Calculations on LaPd5Ga7 (space group #44) with r²SCAN yield a plasma frequency of 3.01 eV, a rms Fermi velocity of 3.95 ×10⁵ m/s, a resistivity times mean free path of 24.5 ×10⁻¹⁶ Ω m², a lowest plasma frequency of 2.18 eV, a highest plasma frequency of 4.05 eV and a resistivity times mean free path along best axis of 15.7 ×10⁻¹⁶ Ω m².
Calculations on Ba3Rh2Zn4 (space group #12) with r²SCAN yield a plasma frequency of 3.34 eV, a rms Fermi velocity of 4.97 ×10⁵ m/s, a resistivity times mean free path of 23.2 ×10⁻¹⁶ Ω m², a lowest plasma frequency of 2.65 eV, a highest plasma frequency of 3.85 eV and a resistivity times mean free path along best axis of 18.0 ×10⁻¹⁶ Ω m².
With r²SCAN, we obtain for HfZr3C2Se2 (space group #156) a plasma frequency of 2.95 eV, a rms Fermi velocity of 5.66 ×10⁵ m/s, a resistivity times mean free path of 34.6 ×10⁻¹⁶ Ω m², a lowest plasma frequency of 2.31 eV, a highest plasma frequency of 3.23 eV and a resistivity times mean free path along best axis of 28.8 ×10⁻¹⁶ Ω m².
Calculations on BaPd2Ga5 (space group #71) with r²SCAN yield a plasma frequency of 4.90 eV, a rms Fermi velocity of 7.73 ×10⁵ m/s, a resistivity times mean free path of 17.0 ×10⁻¹⁶ Ω m², a lowest plasma frequency of 4.07 eV, a highest plasma frequency of 5.68 eV and a resistivity times mean free path along best axis of 12.8 ×10⁻¹⁶ Ω m².
With r²SCAN, we obtain for Ba2PtAuZn (space group #11) a plasma frequency of 2.57 eV, a rms Fermi velocity of 3.32 ×10⁵ m/s, a resistivity times mean free path of 27.6 ×10⁻¹⁶ Ω m², a lowest plasma frequency of 1.87 eV, a highest plasma frequency of 3.10 eV and a resistivity times mean free path along best axis of 20.2 ×10⁻¹⁶ Ω m².
Calculations on Sr2Pd4CuGa3 (space group #115) with r²SCAN yield a plasma frequency of 4.64 eV, a rms Fermi velocity of 5.82 ×10⁵ m/s, a resistivity times mean free path of 13.9 ×10⁻¹⁶ Ω m², a lowest plasma frequency of 3.38 eV, a highest plasma frequency of 5.16 eV and a resistivity times mean free path along best axis of 11.3 ×10⁻¹⁶ Ω m².
Calculations on Ba3Ni4Ge4 (space group #71) with r²SCAN yield a plasma frequency of 2.70 eV, a rms Fermi velocity of 3.04 ×10⁵ m/s, a resistivity times mean free path of 22.4 ×10⁻¹⁶ Ω m², a lowest plasma frequency of 1.98 eV, a highest plasma frequency of 3.33 eV and a resistivity times mean free path along best axis of 15.0 ×10⁻¹⁶ Ω m².
With r²SCAN, we obtain for IrPd2Al4 (space group Cmmm) a plasma frequency of 5.15 eV, a rms Fermi velocity of 7.60 ×10⁵ m/s, a resistivity times mean free path of 14.6 ×10⁻¹⁶ Ω m², a lowest plasma frequency of 4.62 eV, a highest plasma frequency of 5.47 eV and a resistivity times mean free path along best axis of 12.7 ×10⁻¹⁶ Ω m².
Calculations on La2CoGaBi (space group #123) with r²SCAN+rVV10 yield a plasma frequency of 3.75 eV, a rms Fermi velocity of 5.78 ×10⁵ m/s, a resistivity times mean free path of 20.8 ×10⁻¹⁶ Ω m², a lowest plasma frequency of 3.44 eV, a highest plasma frequency of 3.89 eV and a resistivity times mean free path along best axis of 19.5 ×10⁻¹⁶ Ω m².
With r²SCAN+rVV10, we obtain for Rb2Pu3Se6 (space group #12) a plasma frequency of 0.37 eV, a rms Fermi velocity of 0.63 ×10⁵ m/s, a resistivity times mean free path of 312 ×10⁻¹⁶ Ω m², a lowest plasma frequency of 0.03 eV, a highest plasma frequency of 0.54 eV and a resistivity times mean free path along best axis of 160 ×10⁻¹⁶ Ω m².
With r²SCAN, we obtain for ordered PdSn0.25Si0.75 (space group #6) a plasma frequency of 5.24 eV, a rms Fermi velocity of 8.12 ×10⁵ m/s, a resistivity times mean free path of 15.0 ×10⁻¹⁶ Ω m², a lowest plasma frequency of 4.67 eV, a highest plasma frequency of 5.72 eV and a resistivity times mean free path along best axis of 12.2 ×10⁻¹⁶ Ω m².
Calculations on La2Rh4Sn3As (space group #115) with r²SCAN yield a plasma frequency of 3.54 eV, a rms Fermi velocity of 4.52 ×10⁵ m/s, a resistivity times mean free path of 18.5 ×10⁻¹⁶ Ω m², a lowest plasma frequency of 2.35 eV, a highest plasma frequency of 4.00 eV and a resistivity times mean free path along best axis of 14.3 ×10⁻¹⁶ Ω m².
With r²SCAN, we obtain for Fe2Rh9Pd (space group #123) a plasma frequency of 4.43 eV, a rms Fermi velocity of 3.01 ×10⁵ m/s, a resistivity times mean free path of 8.53 ×10⁻¹⁶ Ω m², a lowest plasma frequency of 3.24 eV, a highest plasma frequency of 4.92 eV and a resistivity times mean free path along best axis of 7.15 ×10⁻¹⁶ Ω m².
With r²SCAN, we obtain for ThCrB4 (space group #55) a plasma frequency of 2.37 eV, a rms Fermi velocity of 3.23 ×10⁵ m/s, a resistivity times mean free path of 30.7 ×10⁻¹⁶ Ω m², a lowest plasma frequency of 1.67 eV, a highest plasma frequency of 3.02 eV and a resistivity times mean free path along best axis of 20.1 ×10⁻¹⁶ Ω m².
Calculations on NbPt12Sn3 (space group P4/mmm) with r²SCAN yield a plasma frequency of 2.17 eV, a rms Fermi velocity of 3.14 ×10⁵ m/s, a resistivity times mean free path of 36.5 ×10⁻¹⁶ Ω m², a lowest plasma frequency of 1.67 eV, a highest plasma frequency of 2.38 eV and a resistivity times mean free path along best axis of 30.1 ×10⁻¹⁶ Ω m².
With r²SCAN, we obtain for CaFeAl3 (space group #221) a plasma frequency of 2.01 eV, a rms Fermi velocity of 3.67 ×10⁵ m/s, a resistivity times mean free path of 48.0 ×10⁻¹⁶ Ω m² and a spin polarisation of current of 84 %.
Calculations on Y4Fe2InGe4 (space group #12) with r²SCAN yield a plasma frequency of 2.01 eV, a rms Fermi velocity of 2.84 ×10⁵ m/s, a resistivity times mean free path of 37.4 ×10⁻¹⁶ Ω m², a lowest plasma frequency of 1.84 eV, a highest plasma frequency of 2.09 eV and a resistivity times mean free path along best axis of 34.1 ×10⁻¹⁶ Ω m².
Calculations on ordered Hf0.5Zr0.5Zn (space group #225) with r²SCAN yield a plasma frequency of 2.27 eV, a rms Fermi velocity of 4.47 ×10⁵ m/s and a resistivity times mean free path of 43.9 ×10⁻¹⁶ Ω m².
With r²SCAN, we obtain for RuZn4 (space group I4/m) a plasma frequency of 3.47 eV, a rms Fermi velocity of 4.92 ×10⁵ m/s, a resistivity times mean free path of 22.6 ×10⁻¹⁶ Ω m², a lowest plasma frequency of 3.41 eV, a highest plasma frequency of 3.58 eV and a resistivity times mean free path along best axis of 22.0 ×10⁻¹⁶ Ω m².
With r²SCAN, we obtain for La3Ag3Ga8 (space group Immm) a plasma frequency of 2.75 eV, a rms Fermi velocity of 5.03 ×10⁵ m/s, a resistivity times mean free path of 36.2 ×10⁻¹⁶ Ω m², a lowest plasma frequency of 2.16 eV, a highest plasma frequency of 3.01 eV and a resistivity times mean free path along best axis of 30.2 ×10⁻¹⁶ Ω m².
With r²SCAN, we obtain for Y2Co3Al9 (space group #15) a plasma frequency of 2.86 eV, a rms Fermi velocity of 3.38 ×10⁵ m/s, a resistivity times mean free path of 21.8 ×10⁻¹⁶ Ω m², a lowest plasma frequency of 2.00 eV, a highest plasma frequency of 3.31 eV and a resistivity times mean free path along best axis of 17.1 ×10⁻¹⁶ Ω m².
Calculations on Sr2Ca2Pd15 (space group #166) with r²SCAN yield a plasma frequency of 2.87 eV, a rms Fermi velocity of 2.47 ×10⁵ m/s, a resistivity times mean free path of 17.6 ×10⁻¹⁶ Ω m², a lowest plasma frequency of 2.72 eV, a highest plasma frequency of 3.16 eV and a resistivity times mean free path along best axis of 14.9 ×10⁻¹⁶ Ω m².
Calculations on Ca3Au3Zn2 (space group #63) with r²SCAN yield a plasma frequency of 3.87 eV, a rms Fermi velocity of 5.45 ×10⁵ m/s, a resistivity times mean free path of 19.6 ×10⁻¹⁶ Ω m², a lowest plasma frequency of 2.97 eV, a highest plasma frequency of 4.54 eV and a resistivity times mean free path along best axis of 14.5 ×10⁻¹⁶ Ω m².
Calculations on La2Rh4InSn3 (space group #115) with r²SCAN yield a plasma frequency of 3.71 eV, a rms Fermi velocity of 4.10 ×10⁵ m/s, a resistivity times mean free path of 15.7 ×10⁻¹⁶ Ω m², a lowest plasma frequency of 2.46 eV, a highest plasma frequency of 4.20 eV and a resistivity times mean free path along best axis of 12.2 ×10⁻¹⁶ Ω m².